gas-phase ion-pair formation e⁻ + In(iPr)3 → In(iPr)2⁺ + iPr⁻ + e⁻
functional: ωB97M-V//ωB97X-D3(BJ)
remark: not checked against measurements
thermochemical threshold energy at 0 K: 8.10 eV

alpha-quartz SiO2 (P3221), F on O's site next to P on Si's site, charge +1, spin 1/2, about C1 symmetry, nucleus: Si with 4 O at 1.59 to 1.68 Å, 2.97 Å from the atom with the most spin, mean of 2 alike
functional: r2SCAN on HSE06 geometries
remark: this charge is never the stable one; the isotropic part lacks core polarization
isotropic ²⁹Si hyperfine coupling a: 3.19 MHz
axial ²⁹Si hyperfine coupling b (A∥ = a + 2b): 0.33 MHz

clean NiSi(010) (Pnma setting, b the shortest axis), Si atom (bonded to 3 C and Cl) of intact adsorbed SiMe3Cl, coverage 0.89 per nm²
functional: r2SCAN ΔSCF on r2SCAN+rVV10 geometries
remark: its lab check passed, but had no case like this; the thin slab distorts; the surface is metastable, as it has a lower form; at best metastable, as a reacted form is lower
initial-state part of the Si 2p3/2 shift (relative to the substrate's own line): 0.20 eV

amorphous WO3
functional: HSE06 on r2SCAN+rVV10 cells
remark: a learned potential made the glass
calculated gap with tail states: 3.70 eV

near-interfacial oxygen vacancy in the Al2O3/GaN(0001) system, 4.8 Å into the amorphous Al2O3 from interface 1, the Ga face, (0001), of GaN against Al2O3, at a site bonded to 3 Al
functional: HSE
remark: one site in one model; a metastable level; not converged with the cell's size; this method missed its lab check; includes rebonding
vertical level above valence band of GaN (charge +1 to 0): 3.29 eV
relaxation energy after the vertical transition (charge +1 to 0): 1.71 eV
vertical level above valence band of GaN (charge 0 to +1): 0.01 eV
relaxation energy after the vertical transition (charge 0 to +1): 1.56 eV
mass-weighted displacement ΔQ between the charge states (+1/0): 4.5 amu^½ Å

Ti-substituted Pca2₁ HfO2, 18.8% of cation sites, stress-free, one quasi-random Hf26Ti6O64 cell, uniform polarization reversal through the tetragonal structure
functional: GGA-PBEsol
remark: not checked against measurements; the tetragonal structure is distorted
switching barrier: 59.1 meV per formula unit
energy of the reversed state relative to the start, with the dopants left in place: -1.6 meV per formula unit
spontaneous polarization (half the charge switched along c): 54.3 μC/cm²

(0001)-oriented α-Al2O3 with its surface hydroxylated to 15.3 bridging OH per nm², C atom (in C4H10AlO; bonded to 3 H and Al) of the adsorbed product of the step O-H* + AlMe2(OiPr) → O-AlMe(OiPr)* + CH4, coverage 0.73 per nm²
functional: PBEsol ΔSCF on r2SCAN+rVV10 geometries
remark: not checked against measurements; the product may have lower forms
core-level C 1s binding-energy shift (relative to C bonded to 3 H and Al in gaseous AlMe2(OiPr)): -2.10 eV

Al(C2H5)2Cl adsorbed on Al-terminated θ-CuAl2(001)
functional: r2SCAN+rVV10//rev-vdW-DF2
remark: the same calculation in rev-vdW-DF2 missed its lab check
adsorption energy (negative if bound): -1.59 eV
formation energy (against Al(s), CH4(g), HCl(g) and H2(g)): 0.42 eV

interstitial H in amorphous In-Ga oxide (In:Ga = 2:1), charge -1, with H bonded to In at 1.88 Å, In at 1.92 Å, and 2.64 Å from the nearest O
functional: r²SCAN
remark: a learned potential made the glass; this method's wavenumbers just missed their lab check
highest harmonic wavenumber of H: 1562 cm-1
Bader charge of H: -0.45 e

one added water molecule (whole or as two hydroxyls) in amorphous In-Zn oxide (In:Zn = 2:1), at a site beside a void where it rests at charge 0 as two hydroxyls, with O bonded to Zn at 1.99 Å, In at 2.29 Å, In at 2.33 Å, and O bonded to Zn at 1.94 Å, Zn at 2.06 Å, In at 2.37 Å
functional: HSE06 (relaxed in HSE06)
remark: a learned potential made the glass; not checked against measurements, and a related check on crystals missed; one site in one model; includes a lasting rearrangement of the glass
energy as two hydroxyls less that as the whole molecule: -0.84 eV

a-InGaZnO4 cooled at a rate of 3 × 10¹² K/s, O atom (neighbours Ga at 1.84 Å (which has 4 O), Ga at 1.86 Å (4 O), In at 2.19 Å (5 O)), defect-free, quenched sample 2, 1 eV broadening, energy scale calibrated to ZnO's measured peak
functional: r2SCAN with half a core hole
remark: such values missed their lab check; a learned potential made the glass
onset of the O K-edge absorption (where the cross-section reaches 0.25 Mb): 532.48 eV
centroid of the O K-edge absorption (over 528 to 548 eV): 538.93 eV
peak energy of the O K-edge absorption (1st of 4 peaks): 535.7 eV
peak energy of the O K-edge absorption (2nd of 4 peaks): 538.9 eV
peak energy of the O K-edge absorption (3rd of 4 peaks): 544.3 eV
peak energy of the O K-edge absorption (4th of 4 peaks): 546.9 eV

diamond (carbon), H_i–C_i, charge +1, Cs symmetry
functional: PBEsol at r2SCAN's lattice
bond length C-H (at the defect): 1.028 Å

the reaction HN(CH3)2* → N(CH3)2* + H* on Ru(0001)
functional: rev-vdW-DF2
remark: not checked against measurements
reaction energy (each species adsorbed separately): -0.22 eV

bare (110) face of molybdenum, H2 adsorbed on a full inhibitor layer of methanethiol (bound by MeSH → CH3S* + ½ H2; 7.8 per nm²), 1.54 nm² cell
functional: r2SCAN+rVV10
remark: this method missed its lab check on layers' densities and losses
molecular adsorption energy (negative if bound): -0.04 eV

gas-phase reaction TaBr → Ta + Br
functional: a collision-limit estimate on r2SCAN-D4//PBE0-D3(BJ)
remark: not checked against measurements; spin-orbit coupling is treated only roughly; a ground state's spin is unsure
log10 of an upper bound on the high-pressure rate constant in s⁻¹ (200 °C): -26.5
log10 of an upper bound on the high-pressure rate constant in s⁻¹ (300 °C): -19.3
log10 of an upper bound on the high-pressure rate constant in s⁻¹ (400 °C): -14.3

atomic S adsorbed on bare C54-TiSi2(001), coverage 0.64 per nm²
functional: RPBE
remark: the thin slab distorts; the surface is metastable, as it has a lower form
shortest bond from adsorbate S to surface Si: 2.26 Å

fluorinated anatase TiO2(001), with 4.7 terminal F per nm², surface Ti atom (bonded to F and 4 O; 1.4 Å below the surface's top heavy atom; one of 6 alike)
functional: PBEsol ΔSCF on r2SCAN+rVV10 geometries
remark: its lab check passed, but had no case like this; the real surface's full reconstruction is left out; its calibration, in a metal, may not carry over; less sure for a transition metal in a compound
core-level Ti 2p3/2 binding energy (from the vacuum level, calibrated to one measured line): 463.89 eV

bare RuAl (110) substrate, Si atom (bonded to 3 H and N) of intact adsorbed SiH3(NiPr2), coverage 1.00 per nm²
functional: RPBE ΔSCF on r2SCAN+rVV10 geometries
remark: its lab check passed, but had no case like this; at best metastable, as a reacted form is lower; the hole is probably overscreened in this small cell; a charge-transfer final state, so the main line may lie higher
core-level Si 2p3/2 binding energy (from the Fermi level, calibrated to one measured line): 101.14 eV

LaSi2 (lanthanum disilicide) (I41/amd), lanthanum-on-silicon-site plus silicon monovacancy pair
functional: RPBE + transition-state theory with r2SCAN vibrations
remark: the same calculation in r2SCAN missed its lab check on diffusion in compounds
log10 of the defect's own diffusion coefficient in cm²/s at 300 °C (along c): -21.8

a-HfO2 (6.7 OH/nm²), C atom (in C3H7Cl2Si; bonded to 2 H, C and Si) of reacted Si(nPr)Cl3 (split into C3H7Cl2Si (on O) and Cl (on Hf)), coverage 0.84 per nm²
functional: PBEsol ΔSCF on r2SCAN+rVV10 geometries
remark: its lab check passed, but had no case like this; one small patch, and a learned potential made the glass; other products may be lower
core-level C 1s binding energy (from the vacuum level of the adsorbate-free surface, calibrated to one measured line): 288.95 eV

Ti-substituted Pca2₁ Hf0.5Zr0.5O2, 6.25% of cation sites, (111) film at +1% biaxial strain, one quasi-random Hf15Zr15Ti2O64 cell, uniform polarization reversal with oxygen crossing the cation planes, through Pbcm
functional: r²SCAN
remark: not checked against measurements
switching barrier: 161.8 meV per formula unit
energy of the reversed state relative to the start, with the dopants left in place: 2.6 meV per formula unit
spontaneous polarization (half the charge switched along c): 73.3 μC/cm²

wurtzite gallium nitride, V_N–V_Ga, net spin 1 μB at charge +1 and 0 μB at charge 0
functional: DD-r2SCAN + one-dimensional multiphonon theory with HSE06 coupling
remark: other routes probably dominate; depends on where the coupling is taken; such values missed their lab check badly, and real capture can be far faster
direct multiphonon capture cross-section at 300 K (electron capture at charge +1): 1.6e-22 cm²

dissociation of RhF5 into RhF4 and F in the gas phase
functional: r2SCAN-D4//ωB97X-D3(BJ)
remark: not checked against measurements
bond dissociation energy at 0 K: 1.85 eV

Ru in place of one Ir atom 2.2 Å below the Ir(111) surface
functional: rev-vdW-DF2
remark: this method missed its lab check on pure metals
substitution energy (Ru taken from solid Ru, Ir returned to solid Ir): -0.29 eV
segregation energy (from the like site 4.4 Å deep, negative if this site is favored): -0.12 eV